When substitutional Ga on the Ti site in tetragonal Rb$_{2}$Cu$_{2}$TiS$_{4}$ (space group P4$_{2}$/mcm) (1/4 substitution) is calculated with r2SCAN, the total magnetic moment per cell is 1 Bohr magnetons and the max. atomic spin moment m$_{s}$ is 0.114 Bohr magnetons.

We ran r2SCAN on neutral H in an interstitial position in monoclinic Cs$_{5}$F$_{4}$Cl (space group C2/m) (30-atom simulation cell) (remark: doubtful) and found that its total magnetic moment per cell is 1 Bohr magnetons.

We ran optB88-vdW on Ru substituting for Sr in scheelite-type SrMoO4 (space group I41/a) (1 in 4) and found that its total magnetic moment per cell is 4 Bohr magnetons and its max. atomic spin moment m$_{s}$ is 3.218 Bohr magnetons.

When a neutral Hf-on-Mn antisite in MnHfF6 (space group Fm-3m) (32-atom cell) is calculated with PBEsol (remark: doubtful: the moment doesn't fit the electron count, so bands are partly filled on this k-mesh), the total magnetic moment per cell is 16.07 Bohr magnetons and the max. atomic spin moment m$_{s}$ is 4.293 Bohr magnetons.